At the DFT-r2SCAN level, a Zn atom (bonded to 4 O; 3.28 Å from the defect) at interstitial H (charge +1; as a hydroxyl; nearest metals Ga at 2.4 Å, Ga at 2.6 Å, In at 2.8 Å, In at 3.1 Å and Zn at 3.3 Å) in InGaZnO$_4$ (amorphous, low density, 5.24 g/cm³) (remark: not checked against measurements; a learned potential made the glass; includes a lasting rearrangement of the glass; without the cell's charged background, about 0.2 eV higher per unit of positive charge; with the core hole its sign may differ) shows an initial-state Zn 1s binding-energy shift (relative to its element's mean in the defect-free film) of 0.51 eV and an initial-state Zn 1s binding-energy shift (relative to the same atom without the defect) of 0.12 eV.

At the rev-vdW-DF2//r2SCAN+rVV10 level, SiH3(NEt2) adsorbed on Si(111), with one H on each top Si atom (not dissociated, surface concentration 0.87E14 cm-2) (remark: not checked against measurements) shows an adsorption energy (negative if bound) of -0.38 eV.

According to DFT-r2SCAN, NiSi$_2$ in Fm-3m, No. 225 (CaF2-type, under uniaxial tensile stress along [100]) (remark: past the first instability in r2SCAN) has a lowest phonon frequency (over a small supercell's wavevectors without the translations, negative if imaginary, at 40% tensile strain) of -0.51 THz, a lowest phonon frequency (over a small supercell's wavevectors without the translations, negative if imaginary, at 42.5% tensile strain) of -1.68 THz, a lowest phonon frequency (over a small supercell's wavevectors without the translations, negative if imaginary, at 47.5% tensile strain) of -2.96 THz and a lowest phonon frequency (over a small supercell's wavevectors without the translations, negative if imaginary, at 52.5% tensile strain) of -3.98 THz.

According to DFT-HSE06, the Vac$_{\mathrm{Hf}}$-W$_{\mathrm{Hf}}$ associate in ordered Hf$_{0.5}$Zr$_{0.5}$O$_2$ in Pc, No. 7 (polar orthorhombic phase, Hf and Zr in alternate (001) planes, charge -3, spin 1/2, about C1 symmetry, nucleus: O with 1 W at 2.07 Å, 2 Zr at 2.16 to 2.35 Å and 1 Hf at 2.29 Å, 2.07 Å from the atom with the most spin) has an isotropic ¹⁷O hyperfine coupling a of 1.07 MHz, an axial ¹⁷O hyperfine coupling b (A∥ = a + 2b) of -4.87 MHz, a quadrupole coupling eQVzz/h of ¹⁷O of -2.09 MHz, a field-gradient asymmetry η of 0.78, a net spin on the atom (in its Voronoi cell) of 0.039 electrons and a net p spin on the atom (in its PAW sphere) of 0.011 electrons.

At the r2SCAN+rVV10 level, the Pt(111)/w-Al$_{0.67}$Sc$_{0.33}$N(0001)/Pt(111) capacitor in short circuit (8-cation-plane film, zigzag-chain ordered alloy, fcc Pt electrodes strained in-plane to match the film, sharp interfaces, single domain, Ru monolayer in place of the interfacial Pt plane of the top electrode, P directed toward the top interface) (remark: not checked against measurements) shows a shift of the top interface's electron barrier from the unmodified interface's of -0.37 eV.

At the r2SCAN+rVV10 level, a 5-layer stack of InSe in AbbA CaaC BccB CaaC AbbA stacking (sites lettered from the bottom, anions in capitals) shows a spacing between the facing atomic planes of layers 1 and 2 (from the bottom) of 3.124 Å, a spacing between the facing atomic planes of layers 2 and 3 (from the bottom) of 3.115 Å, a spacing between the facing atomic planes of layers 3 and 4 (from the bottom) of 3.115 Å and a spacing between the facing atomic planes of layers 4 and 5 (from the bottom) of 3.124 Å.

At the ωB97M(2) with measured sublimation enthalpies and rev-vdW-DF2's formation energy of the solid level, the reaction Co(EtCp)2(g) + 2 SiCl4(g) + 9 H2(g) → CoSi2(s) + 7 C2H4(g) + 8 HCl(g) (remark: the same calculation in ωB97M-V missed its lab check) shows a reaction enthalpy at 298 K of 7.85 eV.

According to PBEsol ΔSCF on HSE06 geometries, a C atom (bonded to 1 C at 1.56 Å and 3 Si at 1.91 to 1.94 Å; 1.7 Å from the defect's centre; 6.3 Å into the 4H-SiC from the interface at the Si face (0001) of 4H-SiC) at a Si vacancy (charge +1; spin moment 1 μB; 5.8 Å into the 4H-SiC from the interface at the Si face (0001) of 4H-SiC) in a stack of SiO$_2$ on 4H-SiC(0001) and (000-1) (remark: atoms' shifts narrowly missed their lab check; one small model of the interface; atoms move off their sites) has an initial-state part of the C 1s shift (relative to the same atom without the defect) of 1.08 eV and a final-state (screening) part of the C 1s shift (relative to the same atom without the defect) of -0.06 eV.

According to DFT-HSE06, Ba on Hf's site next to S on O's site in monoclinic HfO2 in P21/c (charge +1, spin 1/2, on the O site with 3 Hf at a mean 2.08 Å, about C1 symmetry, nucleus: O with 1 S at 1.66 Å, 2 Hf at 2.19 to 2.27 Å and 1 Ba at 2.59 Å, 1.66 Å from the atom with the most spin) (remark: this charge is never the stable one) has a net p spin on the atom (in its PAW sphere) of 0.093 electrons.

At the DFT-HSE06 level, a Fe$_{\mathrm{Ge}}$ center in argutite (GeO$_2$) (charge +1, spin 3/2, about D2h symmetry, nucleus: Fe with 6 O at 1.84 to 1.88 Å, part of the defect and with the most spin) shows a net spin on the atom (in its Voronoi cell) of 2.872 electrons, a net s spin on the atom (in its PAW sphere) of 0.016 electrons, a net p spin on the atom (in its PAW sphere) of 0.031 electrons and a net d spin on the atom (in its PAW sphere) of 2.811 electrons.

At the rev-vdW-DF2 level, the reaction 3 WOF4(g) + 3 CO(g) → W(s) + 2 WF6(g) + 3 CO2(g) (remark: this method missed its lab check, putting depositions too far uphill) shows an electronic reaction energy of -1.59 eV, a reaction free energy with each gas at 1 bar (200 °C) of -0.19 eV, a reaction free energy with each gas at 1 bar (300 °C) of 0.05 eV and a reaction free energy with each gas at 1 bar (400 °C) of 0.30 eV.

According to DFT-HSE06, interstitial H in amorphous In-Sn-Zn oxide (In:Sn:Zn = 1:1:1) (150-atom sample no. 6) (remark: a learned potential made the glass; the activation energy is too high, to judge by measurements on In-Ga-Zn oxides) has a long-range migration barrier from the deepest site (charge +1) of 1.48 eV.

According to DD-r2SCAN, a F$_{\mathrm{O}}$ center in HfSiO$_4$ in I4$_1$/amd, No. 141 (M$_{tot}$ = 1 μ_B at q = 0, M$_{tot}$ = 0 μ_B at q = -1) (remark: one charge is never the lowest (negative U)) has a mass-weighted displacement ΔQ between the charge states (0/-1) of 2.50 amu^½ Å and a largest displacement of an atom between the charge states (0/-1) of 0.18 Å.

At the r2SCAN molecular dynamics level, a primary knock-on selenium atom in WSe$_2$ (2H polytype, bonded to 3 W, 168-atom cell at 0 K, r2SCAN+rVV10 lattice, recoil about 3° off [11-20] and 47° from a bonded neighbour, impact parameter 0.2 Å to the Se atom 3.3 Å ahead, single trajectory at 29.7 eV recoil energy) shows a kinetic energy of the struck atom (at 6.63 fs) of 27.79 eV, a kinetic energy of the struck atom (at 8 fs) of 26.94 eV, a kinetic energy of the struck atom (at 12.24 fs) of 23.66 eV, a kinetic energy of the struck atom (at 18.44 fs) of 17.94 eV, a kinetic energy of the struck atom (at 28.74 fs) of 5.81 eV and a kinetic energy of the struck atom (at 41.1 fs) of 4.92 eV.

According to PBEsol + Landauer transport, the MnP-type NiSi (111) twin boundary with Co in place of Ni (solute coverage of 2.63 nm⁻²) (remark: the same calculation in r2SCAN missed its lab check on pure metals' clean boundaries; the solute hardly binds there; the solute's site lies off the boundary plane; may not be converged) has a specific resistance added to the clean boundary's of 0.1 fΩ m², a specific resistance of 1.57 fΩ m², a mean electron reflection probability of 49.4 % and a Landauer conductance per area of 0.3142 ×10¹⁵ S/m².

According to BEEF-vdW on rev-vdW-DF2 geometries, an ordered monolayer of the alkyne C10H18 (Ge-H* + R-C≡CH → Ge-CH=CHR*, R = octyl) on Ge(111), with one H on each top Ge atom (remark: not checked against measurements; a small difference, which magnifies errors) has a reaction energy per added molecule (on going from 3.61 to 4.81 per nm², negative if favourable) of -2.3 eV.

At the DFT-r2SCAN level, a Zn atom (neighbours O at 1.95, 1.97, 1.98 and 2.00 Å; nearest metal Ga at 3.16 Å) in amorphous Ga-Zn-O with Ga:Zn = 5:1 (defect-free, melt-quenched sample 8) (remark: not checked against measurements; a learned potential made the glass) shows an initial-state Zn 1s binding-energy shift (relative to its element's mean in the defect-free film) of -0.09 eV.

At the DFT (LDA) level, Ge/Ti co-substituted Pca2₁ ZrO$_2$ (Ge on 6.25% of cation sites, Ti on 6.25% of cation sites) (fully relaxed, one Zr$_{28}$Ge$_2$Ti$_2$O$_{64}$ special quasirandom structure (SQS), single-domain, x_1 along the long axis and x_3 along P, with P referenced to fluorite) (remark: not checked against measurements) shows an elastic constant C11 of 315 GPa, an elastic constant C22 of 369 GPa, an elastic constant C33 of 372 GPa, an elastic constant C23 of 125 GPa, an elastic constant C13 of 99 GPa and an elastic constant C12 of 122 GPa.

At the PBEsol on HSE06 geometries level, a vanadium substitutional on Si adjacent to a Cl substitutional on C in 4H-SiC (4H polytype, charge 0, spin 1, on the quasi-cubic site of C and the quasi-cubic site of Si, about Cs symmetry, nucleus: C with 3 Si at 1.84 Å and 1 V at 1.98 Å, 1.98 Å from the atom with the most spin, mean of 3 alike) shows an isotropic ¹³C hyperfine coupling a of -8.72 MHz, an axial ¹³C hyperfine coupling b (A∥ = a + 2b) of 1.69 MHz and a net spin on the atom (in its Voronoi cell) of 0.017 electrons.

According to LAK on r2SCAN geometries, Si (Fd-3m) with Pb on 0.781% of the Si sites (3.9×10²⁰ cm⁻³) (periodic array of neutral dopants, at the undoped r2SCAN lattice, no spin-orbit coupling) (remark: not checked against measurements) has a number of free carriers per dopant in the host's bands of 0.00.

At the PBEsol on HSE06 geometries level, the Hf$_{\mathrm{Zr}}$-Cl$_{\mathrm{O}}$ associate in monoclinic ZrO$_2$ in P2$_1$/c, No. 14 (charge 0, spin 1/2, on the O site with 3 Zr at a mean 2.09 Å, about C1 symmetry, nucleus: Zr with 7 O at 2.06 to 2.30 Å, 3.3 Å from the atom with the most spin) (remark: hardly checked against measurements for such a metal; much of the isotropic part may be the PAW potential's error; the isotropic part is numerically unsure by about 3 MHz; the orbital term is left out, and may be large; the isotropic part lacks core polarization) shows an isotropic ⁹¹Zr hyperfine coupling a of 3.75 MHz.

According to RPBE//rev-vdW-DF2, the reaction HI* → H* + I* on Ir(111) precovered with 3.1 acac per nm² (1.61 nm² cell, acac: acetylacetonate) (remark: the layer has a lower arrangement that the search missed; the barrier may be far too high, as the path may not begin at the reactant's lowest pose; the layer rearranges into a higher form than its reference, and a lower one may exist; the search may have missed a lower arrangement of the layer; the saddle is mainly another motion than the bond's breaking) has an energy of the transition state relative to the gas-phase reactant of 1.84 eV.

At the PBE0-D3(BJ)//ωB97X-D3(BJ) level, the gas-phase dissociative electron attachment e⁻ + Zr(NMe2)3(OSiH3) → Zr(NMe2)2(OSiH3) + NMe2⁻ (remark: not checked against measurements) shows a thermochemical threshold energy at 0 K of 3.24 eV.

At the DD-r2SCAN level, the H$_{\mathrm{i}}$-Si$_{\mathrm{N}}$ associate in beta-Si$_3$N$_4$ in P6$_3$/m, No. 176 (N site in a shell of 3 Si, mean radius 1.74 Å, charge states +2 and +1 with net moments of 0 μB and 1 μB respectively, the +2 state being metastable) (remark: one charge is never the lowest (negative U); the pair isn't bound at some charges) shows a mass-weighted displacement ΔQ between the charge states (+2/+1) of 2.90 amu^½ Å and a largest displacement of an atom between the charge states (+2/+1) of 0.37 Å.

According to harmonic transition-state theory on r2SCAN+rVV10//rev-vdW-DF2, fluorine-assisted abstraction H$_2$O* + F* → HF* + OH* on Ru(0001) precovered with 11.8 F per nm² (slab area 1.02 × 10⁻¹⁴ cm² per cell) (remark: the same calculation in rev-vdW-DF2 missed its lab check on clean surfaces' barriers) has a log10 of the forward rate constant in s⁻¹ (200 °C, per site at unit coverages) of 4.4, a log10 of the forward rate constant in s⁻¹ (300 °C, per site at unit coverages) of 5.9 and a log10 of the forward rate constant in s⁻¹ (400 °C, per site at unit coverages) of 6.9.

At the DD-PBE0 on HSE06 geometries level, the Vac$_{\mathrm{N}}$-Si$_{\mathrm{Al}}$ associate in 2H-AlN (charge -1, spin 1/2, about Cs symmetry, nucleus: Al with 4 N at 1.86 to 1.90 Å, 5.24 Å from the atom with the most spin, mean of 2 alike) (remark: the isotropic part lacks core polarization) shows an isotropic ²⁷Al hyperfine coupling a of 28.5 MHz and an axial ²⁷Al hyperfine coupling b (A∥ = a + 2b) of 1.72 MHz.

According to r2SCAN+rVV10, scandium and molybdenum co-doped ZrO$_2$, monoclinic P21/c polymorph, 12.5% and 6.25% of cation sites respectively (σ = 0, single SQS configuration, Zr$_{26}$Sc$_4$Mo$_2$O$_{64}$) has a monoclinic angle of 99.1 degrees and a volume per cation site of 34.53 Å³.

At the HSE06-D3(BJ)//r2SCAN+rVV10 level, the reaction O-SiH2(NHtBu)* + OH → O-SiH2(OH)* + NHtBu (ligand's substitution by a radical; following O-H* + SiH2(NHtBu)2 → O-SiH2(NHtBu)* + tBuNH2; the grafted Si is bonded to one O of the surface) on α-cristobalite SiO$_2$(101) with 4.9 single Si-OH groups per nm² (slab model with a 1.63 nm² lateral cell) (remark: not checked against measurements; no saddle was found) shows an overall barrier (largest rise from any state to a later one, desorption included) of 0.91 eV.

At the CCSD(T)//ωB97X-D3(BJ) level, the gas-phase dissociative electron attachment e⁻ + AlMe2(OSiMe3) → AlMe2⁻ + OSiMe3 (remark: not checked against measurements) shows a thermochemical threshold energy at 0 K of 5.01 eV.

According to HSE06 on r2SCAN geometries, a Zn atom (bonded to 4 O; 3.22 Å from the defect) at interstitial H (charge -1; as a hydroxyl; nearest metals Zn at 2.3 Å, In at 2.5 Å, Zn at 2.5 Å, Zn at 2.7 Å and In at 3.0 Å) in amorphous In-Zn-O with In:Zn = 1:1 (remark: such values missed their lab check; a learned potential made the glass; it may ionize in a larger cell; metals trap two of the electrons, and in HSE06 such forms are almost never as stable as charge +1; includes a lasting rearrangement of the glass) has a quadrupole coupling C_Q of ⁶⁷Zn of 14.4 MHz.

At the DFT-r2SCAN level, an O atom (bonded to 1 Ga and 2 Zn; 1.97 Å from the defect) at interstitial H (charge -1; as a hydroxyl; nearest metals Zn at 2.4 Å, Zn at 2.4 Å, Ga at 2.5 Å, Zn at 2.9 Å and Zn at 3.1 Å) in amorphous Ga-Zn oxide (Ga:Zn = 1:2) (remark: not checked against measurements; a learned potential made the glass; metals trap two of the electrons, and in HSE06 such forms are almost never as stable as charge +1; includes a lasting rearrangement of the glass; without the cell's charged background, about 0.2 eV higher per unit of positive charge; with the core hole its sign may differ) shows an initial-state O 1s binding-energy shift (relative to its element's mean in the defect-free film) of -0.33 eV and an initial-state O 1s binding-energy shift (relative to the same atom without the defect) of 0.28 eV.

According to r2SCAN+rVV10 with HSE06 band edges, a Sn$_{\mathrm{Bi}}$ center in rhombohedral Bi$_2$Te$_3$ in R-3m, No. 166 (remark: a further charge may be stable; this method missed its lab check) has a highest stable charge of 0.00 e and a lowest stable charge of -1 e.